Ca4LaB3O10 (space group Cm) by GW (G₀W₀@HSE06) -> computed lowest direct band-gap energy E_dir 6.900 eV
SrMg2Ti2O7 (space group Imm2), -3% uniaxial strain along [100], other dimensions held by RS-DDH -> computed lowest direct band-gap energy E_dir 5.135 eV
BaSrHgAs2 (space group Cmc21) by HSE -> computed lowest direct band-gap energy E_dir 0.689 eV, hole eff. mass (directional harmonic avg.) 0.230 m_e
Cs2AgTaSe4 (space group Fddd), +2% uniaxial strain along [010] by sX-LDA -> computed lowest direct band-gap energy E_dir 2.715 eV